Calculated properties

HSE06 predicts that YTbGeBr2 (space group P3m1, No. 156) (remark: 4f levels left out) has a theoretical energy band gap of 0.45 eV.

HSE06 predicts that Tm2CuS2O14Te2 (space group P-1, No. 2) (remark: 4f levels left out) has a theoretical energy band gap of 4.33 eV.